DFT results

## phosphorus on W sites in the tetragonal WSi2(110) / Ta-terminated WC-type TaN(0001) coincidence interface, minimum-energy site, areal solute density 1/0.71 nm⁻², commensurate 4:9 surface cells, θ = 0.2°, ε(TaN) = 3.1%, 2.3%
r²SCAN results
remark: an idealized interface, with no sites tried inside the TaN
shortest P-Si distance from the solute: 2.32 Å
shortest P-W distance from the solute: 2.60 Å
shortest P-Ta distance from the solute: 2.69 Å
Bader charge of the P solute: -1.44 e
Voronoi volume of the P solute: 14.6 Å³